First-principles data

gas-phase ligand-exchange intermediate (reactants ScBr3 + TiCl4, products ScBr2Cl + TiBrCl3), singlet, with both the old and the new bonds; PW6B95-D3(BJ)//ωB97X-D3(BJ) (remark: not checked against measurements); enthalpy at 298 K relative to the separated reactants: -80.6 kJ/mol
the aqueous cleavage of the Cd-Se bond of Cd(OH)(H2O)2-SeH (a cluster model of CdSe) by HCl, 3 further explicit waters, etchant at 1 mol/L, its parts already together, a path on which the metal first binds the new group; ωB97M-V/C-PCM//B3LYP-D4 (remark: this method missed its lab check; includes the metal's uptake of water; the metal may hold too few waters); Gibbs energy of the reactant complex relative to the separated reactants (25 °C): -92.7 kJ/mol; Gibbs energy of the first transition state relative to the separated reactants (Cd-Cl forms and Cd-O breaks, 25 °C): -82.9 kJ/mol; Gibbs energy of the intermediate relative to the separated reactants (with the bond whole and a new group other than water on the metal, 25 °C): -101.5 kJ/mol; Gibbs energy of the second transition state relative to the separated reactants (Cd-Se breaks, 25 °C): -53.1 kJ/mol; Gibbs energy of the product complex relative to the separated reactants (25 °C): -62.8 kJ/mol
p(2×2)-O on Ir(111) at a quarter monolayer in fcc hollows, band of the rock of CH3 bonded to Pt (mixed with the bend of CH bonded to two C and Pt; 6 modes per cell) at the reacting site after the step Pt(MeCp)Me3 → C9H15Pt* + H* (Pt(MeCp)Me3 dissociates at a C-H bond of the ring's methyl), 1.0 nm² cell; rev-vdW-DF2 (remark: not checked against measurements; the product may have lower forms); infrared intensity (per cell, field normal to the surface): 12 km/mol
N on O's site with added H near the interface of amorphous HfO2 on amorphous In2O3, 2.3 Å into the amorphous In2O3 from interface 1; HSE06 (remark: one site in one model; includes a wider rearrangement of the stack; not checked against measurements); binding energy (positive if bound) relative to a free H atom (charge +2 before and after): 3.39 eV
Os [P63/mmc], Co on Os's site at the I2 stacking fault on (0001); r²SCAN; Bader charge of Co (on the site nearest the fault plane): 0.31 e; distance from Co to its nearest atom (on the site nearest the fault plane): 2.657 Å; Bader charge of Co (far from the fault): 0.28 e; distance from Co to its nearest atom (far from the fault): 2.66 Å; relaxation volume (far from the fault): -2.7 Å³
Mo(110) with 0.5 ML O in threefold hollows, (2×1), band of the in-plane vibration of H bonded to three Mo (the lower in wavenumber of 2 such; one mode per cell) at the reacting site after the step H2O → OH* + H* (H2O dissociates at a bond to H), 1.1 nm² cell; r²SCAN+rVV10 (remark: not checked against measurements; the product may have lower forms); infrared intensity (per cell, field normal to the surface): 0.7 km/mol
hydroxylated monoclinic HfO2(-111), with 2.3 terminal OH and 2.3 bridging OH per nm², reaction O-H* + O-SiH(NMe2)2* → (O)2SiH(NMe2)* + HNMe2 (later ligand exchange; following O-H* + SiH(NMe2)3 → O-SiH(NMe2)2* + HNMe2; the grafted Si is bonded to one O of the surface), 1.31 nm² cell; r²SCAN+rVV10 (remark: not checked against measurements; other bonds change too); reaction energy (to the separated products): 0.65 eV
α-AlF3 (11-20) surface, ligand transfer F* + TiCl4 → Cl* + TiFCl3, which hands Cl to a top Al atom (originally bonded to 5 F), 1.39 nm² cell; RPBE//r²SCAN+rVV10 (remark: not checked against measurements); energy of the most strongly bound state found (relative to the separated reactants): 0.02 eV; reaction energy (from the most strongly bound state found to the separated products): 0.12 eV
a-SiO2 surface at a coverage of 4.1 OH/nm², band of the Si-O stretch of O bonded to C and Si (mixed with the C-C stretch of CH3 bonded to C; one mode per cell) at the reacting site after the step O-H* + SiMe3(OEt) → O-SiMe2(OEt)* + CH4, 1.5 nm² cell; rev-vdW-DF2 (remark: not checked against measurements; one small patch, and a learned potential made the glass; the product may have lower forms); infrared intensity (per cell, field normal to the surface): 2.9 km/mol
monoclinic As2Se3 [P21/c], W on As's site, on the 4e site with 3 Se neighbours at a mean 2.43 Å, with the pure elements as reservoirs; HSE06 (remark: a lower state may be missing; a hybrid suits this metal reservoir poorly; not checked against measurements); formation energy with Fermi level in mid gap: 1.73 eV; most stable charge with Fermi level in mid gap: 0.00 e; formation energy with Fermi level at valence band top (charge +2): 0.42 eV; formation energy with Fermi level at valence band top (charge +1): 1.01 eV; formation energy with Fermi level at valence band top (charge 0): 1.73 eV; formation energy with Fermi level at valence band top (charge -1): 3.16 eV
hydroxylated anatase TiO2(001) slab with 4.7 terminally bound OH per nm² of surface, surface Ti atom (bonded to 6 O; 1.4 Å below the adsorbate-free surface's top heavy atom; one of 2 alike) beside intact adsorbed butanal, coverage 0.78 per nm²; PBEsol ΔSCF on r²SCAN+rVV10 geometries (remark: the real surface's full reconstruction is left out; its calibration, in a metal, may not carry over; at best metastable, as a reacted form is lower; a bond of the surface opens; less sure for a transition metal in a compound); core-level Ti 2p3/2 binding energy (from the vacuum level of the adsorbate-free surface, calibrated to one measured line): 463.14 eV
a-Ga-Zn-O (Ga:Zn = 1:5) containing an O_i defect, at a site where it rests at charge 0 as a peroxide ion, with O bonded to Zn at 2.02 Å, Zn at 2.03 Å, Zn at 2.10 Å, and O bonded to Zn at 1.96 Å, Zn at 2.16 Å, Fermi level at the conduction band minimum, against ½O2; DD-PBE0 (remark: a learned potential made the glass; not checked against measurements, and a related check on crystals missed; one site in one model; a lower form exists; includes a lasting rearrangement of the glass); formation energy (charge -2): -2.16 eV
beta-gallium sesquioxide, Sn_Ga–Vac_Ga center, charge -1, spin 1/2, on the Ga site with 4 O at a mean 1.84 Å and the Ga site with 4 O at a mean 1.84 Å, about Cs symmetry, nucleus: Sn with 6 O at 2.02 to 2.06 Å, part of the defect, 3.71 Å from the atom with the most spin; r²SCAN on HSE06 geometries (remark: this charge is never the stable one); net spin on the atom (in its Voronoi cell): 0.000 electrons
gas-phase dissociative ionization e⁻ + Hf(SiH3)(NMe2)3 → Hf(NMe2)3⁺ + SiH3 + 2 e⁻; r²SCAN-D4//ωB97X-D3(BJ) (remark: not checked against measurements); thermochemical threshold energy at 0 K: 8.19 eV
individual Ir atom on the (0001) surface of Re; r²SCAN+rVV10; distance to the nearest Re atom (at its lowest site): 2.44 Å; height above the clean surface's outermost atom (at its lowest site): 1.87 Å; Bader charge (at its lowest site): -0.59 e; magnitude of its Hirshfeld spin moment (at its lowest site): 0.00 μB; energy in the hcp hollow less that in the fcc hollow: -0.590 eV
amorphous gallium-zinc oxide (5:1 Ga:Zn), Ga atom (neighbours O at 1.86, 1.89 and 1.95 Å; nearest metal Ga at 3.07 Å; 1.87 Å from the defect) with the most spin in its sphere at an O vacancy (charge +1; the missing O was bonded to 3 Ga; nearest metals Ga at 1.9 Å, Ga at 2.1 Å, Ga at 2.9 Å, Ga at 3.0 Å and Zn at 3.5 Å); LAK on r²SCAN geometries (remark: a learned potential made the glass; this form is never the stable one in HSE06); net s spin on the atom (in its PAW sphere): 0.136 electrons; net p spin on the atom (in its PAW sphere): 0.107 electrons; net d spin on the atom (in its PAW sphere): 0.003 electrons